According to transition-state theory on optB88-vdW//r2SCAN+rVV10, the reaction O-H* + Mo(C6H6)2 → O-Mo(C6H6)(C6H6·H)* on amorphous SiO2 with 4.1×10¹⁴ OH/cm² (1.45 nm² cell, gas at 10 Pa) (remark: r2SCAN+rVV10 missed its lab check on sticking probabilities; a lower path may exist; a structure isn't fully relaxed; one patch of a glass that a learned potential made; the slab has a lower form) has a log10 of the gross forward rate per site in s⁻¹ at 250 °C, not corrected for the reverse reaction of 3.7.